Computed values

compound	case	theory	remark	initial-state contribution to the Zn 1s binding energy shift from the average over Zn atoms in the defect-free film [eV]	initial-state contribution to the Zn 1s binding energy shift, referenced to the same atom with no defect present [eV]
In-Ga-Zn oxide (amorphous, 1:2:1 metal atomic ratio)	Zn atom (bonded to 4 O; 3.99 Å from the defect) at an O vacancy holding one H (charge -1; as H on metal; the missing O was bonded to 1 In, 1 Ga and 1 Zn; nearest metals Ga at 1.6 Å, Zn at 1.7 Å, In at 2.5 Å, Zn at 3.2 Å and Ga at 3.2 Å)	r²SCAN	not checked against measurements; a learned potential made the glass; metals trap two of the electrons, and in HSE06 such forms are almost never as stable as charge +1; without the cell's charged background, about 0.2 eV higher per unit of positive charge; with the core hole its sign may differ	-0.24	-0.08
In-Ga-Zn oxide (amorphous, 5:1:6 metal atomic ratio)	Zn atom (bonded to 3 O; to 4 O without the defect; 1.67 Å from the defect) at an O vacancy with one H 2.7 Å away (charge -1; as H on metal; the missing O was bonded to 1 In, 1 Ga and 1 Zn; the metals nearest to the vacant site are Ga at 1.6 Å, Zn at 1.7 Å, In at 2.3 Å, Zn at 3.2 Å and Zn at 3.7 Å)	r²SCAN	not checked against measurements; a learned potential made the glass; it may ionize in a larger cell; metals trap two of the electrons, and in HSE06 such forms are almost never as stable as charge +1; without the cell's charged background, about 0.2 eV higher per unit of positive charge; with the core hole its sign may differ	0.38	0.69